Simulation summary

According to DFT-r2SCAN, magnesium metasilicate post-perovskite has a calculated density of 4.10 g/cc, an E_hull (compound itself excluded from the hull) of 246 meV per atom and a cohesive energy of 5.80 eV atom⁻¹. Measurements on MgSiO3 (orthoenstatite, Pbca) find a density of 3.209 g/cm³. At the DD-r2SCANH with spin-orbit coupling level, AlB6O18ScSr6 [R-3, No. 148] shows a DD-r²SCANH Eg(min. direct) − Eg(fundamental) of 0.05 eV. According to DFT-r2SCAN, Ag2F4Li3 [P3m1, No. 156] has a calculated density of 4.94 g/cc, an E_hull (compound itself excluded from the hull) of 61 meV per atom, a cohesive energy of 3.89 eV atom⁻¹ and a total density of states (TDOS) at EF of 0.04 per eV per atom. At the DFT-r2SCAN level, the B4Rh2Ru2Sr(1 3 0) surface [P-4, No. 81] shows a γ_surf of 1.93 J/m^2. According to Meep, on r2SCAN, Sc2In2Te3Se [R-3m] has a WGP extinction ratio at 365 nm of 42.2 dB and a 365 nm transmittance as a wire-grid polarizer of 62 %. At the DFT-r2SCAN level, SiC (silicon carbide) [Pbam, No. 55] shows a K0 of 219 GPa. In experiments on SiC (3C, F-43m), the bulk modulus is 227 GPa (Raman). At the DFT-r2SCAN level, Pb3Cd2O8 [P4332] shows an average volume per atom of 15.6 Å^3/atom. According to DFT-r2SCAN, Sm4MgGa6Al6 [Im-3m] has a K0 of 75 GPa. According to DFT-HSE06, Ba5O6Sr [Cmmm, No. 65] has a formation energy per atom of -2.57 eV atom⁻¹. At the r2SCAN+rVV10 level, Ba3BiN [P6_3/mmc, No. 194] shows an elastic shear modulus of 17 GPa and a Young's modulus E of 42 GPa. According to DFT-r2SCAN, AlCoFeTi [F-43m, No. 216] (temperature: 300, carriers: electrons, doping: 19) has an AMSET electron mobility along the second-best axis at 300 K of 184 cm²/Vs, a ratio of POP to total scattering rate for electrons in the pristine crystal at T = 300 K of 71 %, a Fröhlich scattering rate for electrons in the pristine material at 300 K of 7.9 per ps, a μn from AMSET at 300 K and 10¹⁹ electrons/cm³ of 122 cm²/Vs, an electrical conductivity at an electron concentration of 10¹⁹ cm⁻³ and 300 K (AMSET) of 196 S/cm and a peak n-type thermoelectric power factor S²σ at 300 K along the most favorable axis, from AMSET of 144.2 μW/(cm K²). According to DFT-HSE06, CdHgMg2S4 [Pmm2, No. 25] has a calculated minimum direct band gap of 2.53 eV. According to r2SCAN+U, Cu2La2O5 [Pbam, No. 55] (remark: without LO-TO splitting) has a highest phonon wavenumber at q = 0 (without LO–TO splitting) of 595 cm^-1. According to PBE0, HfO2 (hafnium oxide) [C2/m, No. 12] has a high-frequency dielectric constant of 3.91, a frequency of the softest optical mode at the Brillouin-zone center of 69 cm^-1 and a highest Γ-point phonon frequency including LO–TO splitting of 797 cm^-1. Experimentally, HfO2 (phase not stated) has an electronic permittivity of 4 (from refractive index squared). According to DFT-r2SCAN, AgRb3 [C2/m, No. 12] has an elastic shear modulus of 2 GPa and a Young's modulus E of 4 GPa. According to DFT-r2SCAN, La2O4Pd [Cmce, No. 64] has a formation energy per atom of -2.84 eV atom⁻¹.